Formula & Space group & Functional & Logarithmic volume derivative of the magnetic moment & K [GPa] \\
\hline
Gd2 In1 Pd2 & #127 & r²SCAN & 0.03 & 89.0 \\
Ce1 Ga6 Pd1 & #123 & r²SCAN & 0.42 & 87.3 \\
Ba2 In1 Se5 Zr1 & #36 & r²SCAN+rVV10 & 0.53 & 41.4 \\
ZnNiCoF6 & P-31c & r²SCAN+U & 0.03 & 111 \\
Sc3Mn2Ga6 & Pnma & r²SCAN & 0.92 & 85.6 \\
Cr1 Ni1 Se4 & #12 & r²SCAN+rVV10 & 0.43 & 41.9 \\
ordered Hf0.25Zr0.75Nb2 & #160 & r²SCAN & 7.94 & 143 \\
Fe1 Pd9 Zr2 & #123 & r²SCAN & 0.14 & 184 \\
full-Heusler Rh2FeSn & #225 & r²SCAN & 0.69 & 193 \\
Ir1 Sb1 Ti6 & #200 & r²SCAN & 15.0 & 145 \\
Cr1 N3 Th2 & #71 & r²SCAN & 0.71 & 196 \\
Au6 Cr1 Mg1 & #123 & r²SCAN & 0.06 & 132 \\